{"formula": "rearranged form of α-cristobalite SiO2(101) with NH2", "case": "recoil ejection of Si(NH2) from the surface, single 25.7 eV recoil event, entire Si(NH2) fragment knocked perpendicularly away from the surface, initially held by 3 Si–O bonds with its Si atom 2.35 Å lower than the highest atom, lateral cell area 1.63 nm², 0 K", "xc": "r²SCAN molecular dynamics", "surface-normal KE of Si(NH2) at 5.1 fs [eV]": 22.63, "surface-normal KE of Si(NH2) at 10.35 fs [eV]": 17.04, "surface-normal KE of Si(NH2) at 16.9 fs [eV]": 11.39, "surface-normal KE of Si(NH2) at 24.75 fs [eV]": 8.17, "surface-normal KE of Si(NH2) at 33.48 fs [eV]": 6.50, "surface-normal KE of Si(NH2) at 43.61 fs [eV]": 5.17}